Calculated properties

elemental silicon (Si), pair made of a substitutional Ag impurity and a H interstitial defect, charge -1, spin 1/2, about Cs symmetry, nucleus: Ag with 1 H at 1.76 Å and 4 Si at 2.36 to 2.79 Å, part of the defect, 2.45 Å from the atom with the most spin | r²SCAN on HSE06 geometries (remark: not fully relaxed) | atomic spin population (Voronoi partitioning): 0.148 electrons